Calculated properties

| Crystal | Symmetry | Case | Method | Result | experimental value |
|---|---|---|---|---|---|
| AcMn7O12 | Im-3, #204 | - | DFT-r2SCAN | density 6.33 g/cm3; decomposition energy (negative if stable) 2 meV atom⁻¹; E_coh 5.32 eV atom⁻¹; N(EF) 0.15 per eV per atom | - |
| Sr2FeOsO6 | P4/mmm | - | r2SCAN+U | density 7.01 g/cm3 | - |
| EuBrF | Pnma | - | DFT-r2SCAN | mean atomic volume 22.7 Å3/atom | - |
| LaPtI | P4/nmm | - | DFT-PBE | ΔEf -1.25 eV atom⁻¹ | - |
| Ta2Al3C4 | P6_3/mmc, #194 | - | DFT-PBE | mean atomic volume 11.3 Å3/atom | - |
| RbK3SnO3 | P1, #1 | - | DFT-r2SCAN | mean atomic volume 26.0 Å3/atom | - |
| Mn9Al | P2_1, #4 | - | DFT-r2SCAN | net spin moment 0.38 μB/atom | - |
| CuTaO2I2 | Cmcm, #63 | - | r2SCAN+rVV10 | ΔEf -1.63 eV atom⁻¹ | - |
| La2CdZrO6 | P2_1/c, #14 | - | DFT-r2SCAN | net spin moment 0.00 μB/atom | - |
| Rb2Ti2O5 | R32 | - | G0W0 from r2SCAN | offset of the lowest direct bandgap above the fundamental bandgap in one-shot GW before excitonic corrections 0.04 eV | - |
| RbScInSe3 | C2/m | - | r2SCAN+rVV10 | ΔEf -1.45 eV atom⁻¹ | - |
| CoMnP2O7 | C2, #5 | - | DFT-r2SCAN | max. atomic moment 4.21 μ_B; magnetization 0.00 T; energy advantage of parallel spin alignment over the best alternative arrangement -5 meV per magnetic atom | - |
| CdNiVO4 | Imma, #74 | transition: Curie | r2SCAN fit to orders, mean field | TC^MFA (total-energy mapping) 107 K | - |
| Fr2ZrAs2 | Cmc2_1, #36 | - | r2SCAN+rVV10 | mean atomic volume 40.0 Å3/atom | - |
| CsPbBr2Cl | Pnma, #62 | - | PBEsol, fully quasi-harmonic | mean linear thermal expansion coefficient at room temperature (full QHA, PBEsol) 41.3 ppm/K | - |
| Fe2O(AsO4) | I4_1md, #109 | - | r2SCAN+U | mean atomic volume 12.2 Å3/atom | - |
| Nb3Co5B2 | P4/mbm, #127 | - | DFT-r2SCAN | mean atomic volume 11.6 Å3/atom | - |
| MgBe3V8O24 | P1, #1 | - | DFT-HSE06 | theoretical minimum vertical gap between the valence and conduction bands 4.31 eV | - |
| NaGaSn2S6 | I-42d, #122 | - | DFT-HSE06 | theoretical minimum vertical gap between the valence and conduction bands 3.22 eV | - |
| Cs3LaBr6 | R-3c, #167 | - | DFT-r2SCAN | mean atomic volume 47.5 Å3/atom | - |
| scheelite-type PbWO4 | I41/a | - | r2SCAN+rVV10 | ΔEf -2.11 eV atom⁻¹ | formation enthalpy = -1121.3 kJ/mol (tetragonal, 298 K) |
| RhSbO4 | Cmmm, #65 | - | DFT-HSE06 | theoretical minimum vertical gap between the valence and conduction bands 1.03 eV | - |
| LaYGe3 | C222_1, #20 | - | DFT-r2SCAN | net spin moment 0.00 μB/atom | - |
| Pd2Tl | Pnma, #62 | - | DFT-r2SCAN | density 13.30 g/cm3; decomposition energy (negative if stable) 19 meV atom⁻¹; E_coh 3.67 eV atom⁻¹; N(EF) 0.42 per eV per atom | - |